{"formula": "hexagonal Sc3Rh2In4", "sg": "P-6", "xc": "r²SCAN", "formation energy [eV/atom]": -0.7}
{"formula": "tetragonal ZrNb2Si2", "sg": "P4/mbm", "xc": "r²SCAN", "formation energy [eV/atom]": -0.8}
{"formula": "triclinic C20H10N4O2", "sg": "P-1", "xc": "r²SCAN+rVV10", "formation energy [eV/atom]": 0.0}
{"formula": "rhombohedral La8Sb3AsTe4", "sg": "R-3m", "xc": "r²SCAN+rVV10", "formation energy [eV/atom]": -1.8}
{"formula": "monoclinic Y4AuPSe2", "sg": "P2/m", "xc": "r²SCAN", "formation energy [eV/atom]": -1.7}
{"formula": "monoclinic Pd2Pt2In", "sg": "C2/c", "xc": "r²SCAN", "formation energy [eV/atom]": -0.3}
{"formula": "tetragonal La2YFeBi", "sg": "P4/mmm", "xc": "r²SCAN+rVV10", "formation energy [eV/atom]": -0.4}
{"formula": "hexagonal HoRhSn", "sg": "P-62m", "xc": "r²SCAN", "formation energy [eV/atom]": -1.0}